[HSE06 on r2SCAN geometries] cubic GaAs [F-43m], C on As's site at the Ga core of the Lomer edge dislocation, Burgers vector 1/2⟨110⟩, line along ⟨110⟩, glide plane (001), core structure: 5/7 ring, one defect per 16.0 Å of line (remark: the same calculation in r2SCAN missed its lab check in Si; includes the potential of a charged line, which depends on the cell; the crystal between the cell's cores is strongly sheared): segregation energy to the dislocation for charge state -1, sign chosen so that positive means attraction = 0.42 eV
[HSE06 on r2SCAN geometries] cubic Si [Fd-3m], interstitial Fe at the 30° Shockley partial, Burgers vector 1/6⟨112⟩, line along ⟨110⟩, glide plane (111), core structure: glide set, with its core atoms paired along the line, one defect per 15.4 Å of line (remark: the same calculation in r2SCAN missed its lab check; for the charge and state that HSE06 prefers): segregation energy to the dislocation for charge state +1, sign chosen so that positive means attraction = 0.11 eV, segregation energy to the dislocation for charge state 0, sign chosen so that positive means attraction = 0.24 eV